Calculated properties

At the vdW-DF3-opt2 level, the (100) Si1 Ta1 Zr1 surface (space group P4/nmm, tetragonal) (3.8 Å thick film) (remark: doubtful: it includes the strain energy of another functional's geometry) shows a surface energy σ of 2.5 J m⁻².
According to HISS, the (100) Co1 Ge1 Ir1 Ti1 surface (space group I-4m2, tetragonal) (9.6 Å thick film) (remark: doubtful: it includes the strain energy of another functional's geometry) has a surface energy σ of 2.9 J m⁻².
According to HISS, the (0001) Ca2 Pd6 Si1 surface (space group R-3m, rhombohedral) (20.2 Å thick film) (remark: doubtful: it includes the strain energy of another functional's geometry) has a surface energy σ of 1.2 J m⁻².
According to PBEsol, the (11-20) B2 W1 surface (space group R-3m, rhombohedral) (4.5 Å thick film) has a surface energy σ of 3.2 J m⁻².
According to HSE06, the (101) Al1 Rh5 Ti4 surface (space group P4/mmm, tetragonal) (5.7 Å thick film) (remark: doubtful: it includes the strain energy of another functional's geometry) has a surface energy σ of 2.4 J m⁻².
According to EAM (force field), the (100) Fe3 Ni1 surface (space group Immm, orthorhombic) (8.6 Å thick film) has a surface energy σ of 1.8 J m⁻².
At the r2SCAN+rVV10 level, the (100) Cu1 K2 S4 V1 surface (space group Fddd, orthorhombic) (5.3 Å thick film) (remark: doubtful: it includes the strain energy of another functional's geometry) shows a surface energy σ of 1.0 J m⁻².
According to PET-OMat-S (machine-learned potential), the (311) Ga1 Mg3 surface (space group Pm-3m, cubic) (11.7 Å thick film) has a surface energy σ of 0.6 J m⁻².